Relaxed structures from a DFT study of the reaction (CH3)2NNH2* → N(CH3)2* + NH2* on Ir(111) precovered with 2.9 PF3 per nm²

They can include metastable forms and reference structures, such as a clean host or a free molecule. Learned potentials proposed many of the starting structures, and made any amorphous part.

A slab (F9Ir96P3), relaxed in rev-vdW-DF2 with the first 64 atoms held:
108
Lattice="10.9144 0 0 -5.4572 9.4522 0 0 0 27.5" pbc="T T F"
Ir 1.364 0.788 6
Ir 4.093 0.788 6
Ir 6.822 0.788 6
Ir 9.55 0.788 6
Ir 0 3.151 6
Ir 2.729 3.151 6
Ir 5.457 3.151 6
Ir 8.186 3.151 6
Ir -1.364 5.514 6
Ir 1.364 5.514 6
Ir 4.093 5.514 6
Ir 6.822 5.514 6
Ir -2.729 7.877 6
Ir 0 7.877 6
Ir 2.729 7.877 6
Ir 5.457 7.877 6
Ir 0 0 8.228
Ir 2.729 0 8.228
Ir 5.457 0 8.228
Ir 8.186 0 8.228
Ir -1.364 2.363 8.228
Ir 1.364 2.363 8.228
Ir 4.093 2.363 8.228
Ir 6.822 2.363 8.228
Ir -2.729 4.726 8.228
Ir 0 4.726 8.228
Ir 2.729 4.726 8.228
Ir 5.457 4.726 8.228
Ir -4.093 7.089 8.228
Ir -1.364 7.089 8.228
Ir 1.364 7.089 8.228
Ir 4.093 7.089 8.228
Ir 0 1.575 10.456
Ir 2.729 1.575 10.456
Ir 5.457 1.575 10.456
Ir 8.186 1.575 10.456
Ir -1.364 3.938 10.456
Ir 1.364 3.938 10.456
Ir 4.093 3.938 10.456
Ir 6.822 3.938 10.456
Ir -2.729 6.301 10.456
Ir 0 6.301 10.456
Ir 2.729 6.301 10.456
Ir 5.457 6.301 10.456
Ir -4.093 8.665 10.456
Ir -1.364 8.665 10.456
Ir 1.364 8.665 10.456
Ir 4.093 8.665 10.456
Ir 1.364 0.788 12.684
Ir 4.093 0.788 12.684
Ir 6.822 0.788 12.684
Ir 9.55 0.788 12.684
Ir 0 3.151 12.684
Ir 2.729 3.151 12.684
Ir 5.457 3.151 12.684
Ir 8.186 3.151 12.684
Ir -1.364 5.514 12.684
Ir 1.364 5.514 12.684
Ir 4.093 5.514 12.684
Ir 6.822 5.514 12.684
Ir -2.729 7.877 12.684
Ir 0 7.877 12.684
Ir 2.729 7.877 12.684
Ir 5.457 7.877 12.684
Ir 0.005 0.005 14.887
Ir 2.737 0.011 14.914
Ir 8.188 0.008 14.913
Ir 1.374 2.358 14.916
Ir 4.088 2.351 14.914
Ir 6.832 2.351 14.912
Ir 9.548 2.357 14.916
Ir -2.715 4.718 14.888
Ir 0.005 4.731 14.916
Ir 2.726 4.719 14.887
Ir 5.461 4.712 14.896
Ir -4.079 7.093 14.896
Ir -1.35 7.085 14.912
Ir 1.357 7.083 14.912
Ir 4.088 7.092 14.899
Ir 0.006 9.448 14.887
Ir 0.018 1.558 17.068
Ir 5.476 1.562 17.069
Ir -1.368 3.937 17.068
Ir 1.385 3.936 17.068
Ir 4.107 3.954 17.074
Ir 6.823 3.953 17.068
Ir -2.739 6.291 17.073
Ir 2.769 6.292 17.069
Ir 5.473 6.292 17.075
Ir -4.099 8.643 17.069
Ir 4.12 8.635 17.073
Ir -1.347 8.66 17.069
Ir 1.367 8.66 17.071
Ir 2.745 1.568 17.304
Ir 8.201 1.566 17.304
Ir 0.013 6.293 17.303
P 2.746 1.569 19.458
P 8.208 1.563 19.458
P 0.013 6.29 19.458
F 2.05 0.39 20.228
F 7.544 0.363 20.225
F 4.119 1.556 20.224
F 9.582 1.582 20.222
F 7.508 2.736 20.232
F 2.075 2.764 20.227
F -0.614 5.069 20.223
F 1.38 6.358 20.227
F -0.733 7.441 20.227
